DFT results

According to r2SCAN on r2SCAN+rVV10 geometries, a surface Si atom (bonded to 4 O, and to O of the adsorbate; 1.5 Å below the adsorbate-free surface's top heavy atom) beside intact adsorbed SiMe3(OMe) on dried amorphous SiO2, with strained, exposed Si and 1.4 free OH per nm² (coverage 0.69 per nm²) (remark: one small patch, and a learned potential made the glass; the surface is metastable, as it has a lower form) has a Bader charge of Si (ground state) of 3.23 e and a Bader charge of Si (with the core hole, counting its charge) of 3.35 e.

At the r2SCAN level, Si at the Al position (Si<sub>Al</sub>) in CuAl<sub>2</sub> (I4/mcm) shows a Bader charge of Si of -0.68 e, a magnetic moment of Si of 0.0 μB, a relaxation volume of -1.7 Å³, a shortest Si-Cu distance of 2.51 Å and a shortest Si-Al distance of 2.57 Å.

At the r2SCAN level, a C–C defect pair (C<sub>Si</sub>–C<sub>N</sub>) in β-Si<sub>3</sub>N<sub>4</sub> (charge +1, on the N site with 3 Si at 1.73 Å) shows a Bader charge of Si (one atom 2.6 Å from the defect's centre) of 3.06 e, a Bader charge of N (one atom 3.0 Å from the defect's centre) of -2.32 e, a Bader charge of Si (mean over 2 atoms 3.2 Å from the defect's centre) of 3.07 e, a Bader charge of N (one atom 3.2 Å from the defect's centre) of -2.31 e, a Bader charge of Si (one atom 3.4 Å from the defect's centre) of 3.08 e and a Bader charge of N (one atom 3.5 Å from the defect's centre) of -2.31 e.

According to r2SCAN on r2SCAN+rVV10 geometries, a surface Si atom (bonded to Cl and 2 Si, and to C of the adsorbate; 1.8 Å below the adsorbate-free surface's top heavy atom; one of 2 alike) beside reacted C2H4 (inserted into a surface Si-Si bond) on dimerized Si(100) (2×1) with a monolayer of Cl, one on each dimer atom (coverage 0.85 per nm²) (remark: other products may be lower) has a Bader charge of Si (ground state) of 1.36 e and a Bader charge of Si (with the core hole, counting its charge) of 0.19 e.

According to r2SCAN, a P–C defect pair (P<sub>Si</sub>–C<sub>Si</sub>) in 4H-SiC (P6<sub>3</sub>mc) (4H polytype, charge +1, on the Si site with 4 C at 1.88 to 1.89 Å, atom: Si with 4 C at 1.88 to 1.95 Å, 3.1 Å from the defect) has a Bader charge of Si (ground state) of 2.72 e and a change in the Bader charge of Si (from the perfect crystal) of -0.02 e.

According to r2SCAN on r2SCAN+rVV10 geometries, a surface Si atom (bonded to 4 Ni and Si, and to N of the adsorbate; 0.1 Å above the adsorbate-free surface's top heavy atom) beside intact adsorbed SiH(NMe2)3 on bare NiSi (010) substrate (Pnma axes, b < a, c) (coverage 0.89 per nm²) (remark: the thin slab distorts; the surface is metastable, as it has a lower form; at best metastable, as a reacted form is lower) has a Bader charge of Si (ground state) of 0.80 e and a Bader charge of Si (with the core hole, counting its charge) of 0.08 e.

At the r2SCAN level, a Si–N defect pair (Si<sub>Hf</sub>–N<sub>O</sub>) in monoclinic HfO<sub>2</sub> (charge -1, on the O site with 4 Hf at 2.14 to 2.25 Å, atom: Si with 3 O at 1.66 to 1.70 Å and 1 N at 1.76 Å, part of the defect) shows a Bader charge of Si (ground state) of 3.09 e.

According to r2SCAN, Si at the B position (Si<sub>B</sub>) in c-BN (charge -1, atom: Si with 4 N at 1.69 to 1.77 Å and 2 B at 2.07 Å, part of the defect) has a Bader charge of Si (ground state) of 3.05 e.

At the r2SCAN on r2SCAN+rVV10 geometries level, a Si atom (in C9H24NO3Si, which has no bond to the surface; bonded to 3 O and C) of reacted (3-aminopropyl)triethoxysilane (turned into C9H24NO3Si (with H from the slab, with no bond to the surface)) on (0001) surface of ruthenium with every fcc hollow occupied by one hydrogen atom (coverage 0.63 per nm²) (remark: other products may be lower; the hole is probably overscreened in this small cell) shows a Bader charge of Si (with the core hole, counting its charge) of 2.90 e and an adsorbate's gain of Bader electrons with the core hole (which overstates the charge transfer) of 0.21.

At the r2SCAN on r2SCAN+rVV10 geometries level, a Si atom (in Cl2Si; bonded to 2 Cl, and to Co of the surface) of reacted SiCl4 (split into Cl2Si (on Co) and 2 × Cl (on Co and Si)) on adsorbate-free CoSi<sub>2</sub>(111) cut to expose an intact Si-Co-Si sandwich layer (coverage 0.91 per nm²) (remark: other products may be lower) shows a Bader charge of Si (ground state) of 1.74 e, a Bader charge of Si (with the core hole, counting its charge) of 0.92 e and an adsorbate's gain of Bader electrons with the core hole (which overstates the charge transfer) of 1.34.

At the r2SCAN on r2SCAN+rVV10 geometries level, a surface Si atom (bonded to O, Si and Ge, and to O of the adsorbate; 1.5 Å below the adsorbate-free surface's top heavy atom) beside reacted CO2 (inserted into a surface Ge-Si bond) on dimerized (100) face of Si<sub>0.5</sub>Ge<sub>0.5</sub>, each dimer carrying OH on its silicon atom and H on its germanium atom, with the OH groups zigzagging from side to side along the row (coverage 0.82 per nm²) (remark: one random arrangement of the alloy; other products may be lower) shows a Bader charge of Si (ground state) of 1.66 e and a Bader charge of Si (with the core hole, counting its charge) of 1.09 e.